Simulation summary

With DFT (r2SCAN), we obtain for the (100) surface of Cd2Sn2Sb3N [C2] an E_vac − EF of 4.80 eV.

With r2SCAN+rVV10 with HSE06 band edges, we obtain for a PtSe2/Mo0.5W0.5Se2 heterobilayer (remark: this method failed a lab check: barrier for holes) a hole barrier from Mo0.5W0.5Se2 into PtSe2 of 0.381 eV.

Calculations on Al0.125Ga0.875As0.875P0.125/GaAs on GaAs(110) with HSE06 + spin-orbit coupling yield an electron barrier from Al0.125Ga0.875As0.875P0.125 into GaAs of -0.106 eV, a hole barrier from Al0.125Ga0.875As0.875P0.125 into GaAs of -0.108 eV, a computed bandgap of Al0.125Ga0.875As0.875P0.125 of 1.52 eV and a computed bandgap of GaAs of 1.30 eV.

With r2SCAN+rVV10 with HSE06 band edges, we obtain for the SnO2(100) (P42/mnm)/Ca2SnO4(101) (Pbam) interface, coincidence cell 2 a hole barrier from SnO2 into Ca2SnO4 of -0.734 eV and an electron barrier from Ca2SnO4 into SnO2 of -2.36 eV.